When tetragonal In-La-Cu-Ga compound InLaCuGa₂ (space group I-4m2) is calculated with HSE06 (remark: doubtful: it includes the strain energy of another functional's geometry), the heat of formation is -0.54 eV atom⁻¹. When In5P4Sb (space group Imm2) is calculated with r²SCAN+D3(BJ)-ATM+SOC, the calculated bandgap is 0.34 eV. When SrCu2Te2 (space group P-3m1) is calculated with SevenNet-l3i5 (machine-learned potential), the minimum optical phonon frequency ω_min at the Γ point (imaginary modes negative) is 34.53 cm⁻¹. When Mg4Zn3O7 (space group I4/mmm) is calculated with AM05 (remark: doubtful: it includes the strain energy of another functional's geometry), the heat of formation is -2.18 eV atom⁻¹.